Simulation summary

aluminum nitride, Be–S defect pair ($\mathrm{Be_{Al}}$–$\mathrm{S_{N}}$), defect charge +1, Cs point symmetry
functional: r²SCAN
average Be–N bond length over 2 bonds to the defect Be: 1.633 angstrom
net μ$_{spin}$: 1 Bohr magnetons